Calculations on an O atom (bonded to 1 In, 1 Ga and 1 Zn at 1.87 to 2.10 Å) in amorphous InGaZnO4 of low density (5.24 g/cm³) (defect-free, quenched sample 4) with LAK on r2SCAN geometries (remark: such values missed their lab check; a learned potential made the glass) yield a ¹⁷O NMR quadrupolar coupling parameter C_Q of 3.86 MHz.